Calculated properties

the Mg₄STe₃ (110) surface (#31) (Te-terminated, with Mg and Te beneath, from the bulk band edges) was studied in HSE06, where its IP equals 6.5 eV.